First-principles data

According to r2SCAN+rVV10, rhombohedral PdGaO₂ [R3̄m] has a bulk resistivity × MFP, c direction of 330.7 10⁻¹⁶ Ω m². At the DFT-PBEsol level, tetragonal La₂Sb [P4/nmm] shows a bulk resistivity × MFP, c direction of 37.33 10⁻¹⁶ Ω m². According to DFT-r2SCAN, tetragonal Pt₅Pd [P4/mmm] has a bulk resistivity × MFP, c direction of 5.118 10⁻¹⁶ Ω m². At the DFT-r2SCAN level, tetragonal PdNiGe [P4/nmm] (+0.5% [001] uniaxial strain) shows a bulk resistivity × MFP, c direction of 31.45 10⁻¹⁶ Ω m², an E(ε) − E(0) of 0.228 meV atom⁻¹ and an axial stress under uniaxial loading (tensile positive) of 1.038 GPa. At the r2SCAN+rVV10 level, L10 AgPd (m/n superlattice, m = 1, n = 1) shows a bulk resistivity × MFP, c direction of 12.21 10⁻¹⁶ Ω m². At the r2SCAN+SOC level, hexagonal magnesium diboride shows a bulk resistivity × MFP, c direction of 11.01 10⁻¹⁶ Ω m². At the DFT-r2SCAN level, Zr2VC3 [P-3m1] shows a bulk resistivity × MFP, c direction of 12.55 10⁻¹⁶ Ω m². According to DFT-r2SCAN, Ti4Zn [I4/mmm] has a bulk resistivity × MFP, c direction of 22.11 10⁻¹⁶ Ω m². According to DFT-r2SCAN, hexagonal Ti₂AgCuAl₂ [P6̄m2] has a bulk resistivity × MFP, c direction of 4.936 10⁻¹⁶ Ω m². According to DFT-r2SCAN, Ti2IrSi3 [P4/mmm] has a bulk resistivity × MFP, c direction of 18.48 10⁻¹⁶ Ω m². According to DFT-r2SCAN, Co2AlSi2 [P-3m1] has a bulk resistivity × MFP, c direction of 20.76 10⁻¹⁶ Ω m². At the DFT-r2SCAN level, tetragonal HfCuSn [P4/nmm] shows a bulk resistivity × MFP, c direction of 15.58 10⁻¹⁶ Ω m².